DFT results

InBiSe2 [R3m], R3m order with 55% unlike pairs | HISS+SOC | theoretical band gap 0.2 eV
Nb3Ru [Cmcm, orthorhombic], (001) biaxial strain, ε = +2% | r2SCAN+rVV10 | theoretical band gap 0.0 eV